Calculations on Pt in place of one Si atom in the top plane of the Ru/Si-terminated CsCl-type RuSi(110) surface with rev-vdW-DF2 yield a height of Pt above the clean surface's top atoms of 0.27 Å, a displacement of Pt from the lattice site of 0.27 Å, a distance from Pt to the nearest Si of 2.61 Å, a distance from Pt to the nearest Ru of 2.70 Å, a Bader charge of Pt of -0.55 e and a largest displacement of a host atom of 0.34 Å.
Calculations on Pt substituting for one Ti atom at a depth of 4.5 Å in Ti(0001) with rev-vdW-DF2 (remark: magnetic, but relaxed without spin) yield a height of Pt above the clean surface's top atoms of -4.52 Å, a displacement of Pt from the lattice site of 0.01 Å, a distance from Pt to the nearest Ti of 2.79 Å, a Bader charge of Pt of -2.35 e and a largest displacement of a host atom of 0.24 Å.
With rev-vdW-DF2, we obtain for Pt substituting for one Cu atom at a depth of 1.2 Å in Cu(110) a height of Pt above the clean surface's top atoms of -1.08 Å, a displacement of Pt from the lattice site of 0.08 Å, a distance from Pt to the nearest Cu of 2.55 Å, a Bader charge of Pt of -0.62 e and a largest displacement of a host atom of 0.10 Å.
With rev-vdW-DF2, we obtain for Pt in place of one Co atom 1.9 Å below the ferromagnetic Co(0001) surface a height of Pt above the clean surface's top atoms of -1.93 Å, a displacement of Pt from the lattice site of 0.02 Å, a distance from Pt to the nearest Co of 2.50 Å, a Bader charge of Pt of -0.67 e, a change in the slab's magnetic moment of -0.9 μB and a largest displacement of a host atom of 0.11 Å.